First-principles data

formula & symmetry & case & method & result \\
\hline
Ga$_{8}$P$_{7}$As & R3m & - & r2SCAN & volumetric mass density 4.291 g/cm^3; average nearest-neighbor distance 2.364 Å; unit cell dimension a 3.873 Å; lattice parameter c 75.91 Å; ⟨d$_{NN}$⟩ (Ga site, 4-fold coordination) 2.372 Å \\
Ni$_{2}$PdO$_{4}$ & Cmmm & - & r2SCAN+rVV10 & largest on-site spin moment 1.618 μB \\
wurtz-stannite MgCu$_{2}$SiS$_{4}$ & - & - & r2SCAN & longest Cu–X distance (X = first-shell neighbor) 2.320 Å \\
YLaAl$_{2}$Si$_{2}$ & P$\bar{3}$m1 & lattice fixed to that of CaLaAl$_{2}$Si$_{2}$ & WC & near-Fermi-level density of states (DOS, window half-width ≈ 0.2 eV) 0.277 states/eV per atom \\